At the LAK level, HfTi2NiSi4 (space group Pm) shows a density of electronic states g(E) within roughly 0.2 eV on either side of the Fermi level of 0.462 states/eV per atom.